DFT results

Compound  Space group  Theory  Result
Sr2SbAs5  #8  r²SCAN  average electron effective mass 0.30 m₀
Mg4Cu3AgSb4 (magnesium copper silver antimonide)  #215  LDA  calculated band gap 0.00 eV